r2SCAN+rVV10 run on otherwise clean Si(001)-(2×1) surface, reaction AsH* → As* + H* (decomposition of an adsorbed fragment; the group's H moves to a surface Si atom that is two bonds from its site) bridging the two atoms of one dimer (Si and Si), 2.36 nm² cell finished: d(H–Si) at the TS (bond formed) = 1.73 Å, transition-state interatomic distance of the As–H bond broken in the reaction = 2.09 Å, lower bound on ν‡ (imaginary mode, absolute value) = 740 cm^-1